Computed values

B4 zinc oxide, substitutional Ag impurity at the Zn site, charge +1, spin 1, about Cs symmetry, nucleus: Zn with 4 O at 1.95 to 2.02 Å, 3.42 Å from the atom with the most spin, mean of 3 alike
functional: DFT-HSE06
remark: the isotropic part lacks core polarization
a_iso(⁶⁷Zn): -4.99 MHz
axial hyperfine parameter b(⁶⁷Zn) (where A∥ = a + 2b): -0.50 MHz